LuYSc$_2$O$_6$ (space group Pm)
functional: DFT (PBEsol)
theoretical band-gap energy: 2.87 eV